Calculated properties

We ran rev-vdW-DF2 on the reaction Ru(cymene)(chd)* → Ru(cymene)* + chd* on Ru(10-15) precovered with 5.9 O per nm² (1.69 nm² cell, chd: 1,3-cyclohexadiene, cymene: p-cymene) (remark: this method missed its lab check on clean surfaces' barriers; the barrier may be far too high, as the path may not begin at the reactant's lowest pose; the layer rearranges into a higher form than its reference, and a lower one may exist; the search may have missed a lower arrangement of the layer) and found that its transition-state energy referenced to the vapour-phase reactant is -2.52 eV and its transition-state destabilization relative to the clean surface, both energies referenced to the gas (positive = less stable) is 2.66 eV.

We ran r2SCAN+rVV10//rev-vdW-DF2 on HCOOH* dissociation to COOH* + H* on CO/Mo(321) with 9.0 CO species/nm² (lateral cell area: 1.11 nm²) (remark: the same calculation in rev-vdW-DF2 missed its lab check on clean surfaces' barriers; the layer has a lower arrangement that the search missed; the layer rearranges into a higher form than its reference, and a lower one may exist; the search may have missed a lower arrangement of the layer; any barrier to entering the layer is left out) and found that its transition-state energy referenced to the vapour-phase reactant is -0.79 eV.

When the surface reaction Ir(acac)(CO)₂* -> Ir(CO)₂* + acac* on the (111) surface of Ir precovered with 5.0 C₂H₅ per nm² (1.61 nm² cell, acac: acetylacetonate) is calculated with RPBE//rev-vdW-DF2 (remark: DFT didn't follow the whole path), the transition-state energy referenced to the vapour-phase reactant is 5.85 eV and the transition-state destabilization relative to the clean surface, both energies referenced to the gas (positive = less stable) is 5.35 eV.

When the dissociation of adsorbed RhH(PF₃)₄ into adsorbed Rh(PF₃)₄ and H on O-precovered Rh(111) (7.6 O atoms per nm²) (lateral cell area: 1.57 nm²) is calculated with optB88-vdW//rev-vdW-DF2 (remark: the same calculation in rev-vdW-DF2 missed its lab check on clean surfaces' barriers; the layer has a lower arrangement that the search missed; the search may have missed a lower arrangement of the layer), the transition-state energy referenced to the vapour-phase reactant is -0.02 eV.